{"formula": "BaSrTi2O6", "sg": "Fm-3m", "xc": "GGA-PBE", "remark": "doubtful: it includes the strain energy of another functional's geometry", "SrTiO3–BaTiO3 mixing energy (I4/mcm endmembers as reference) [meV per atom]": 6.229}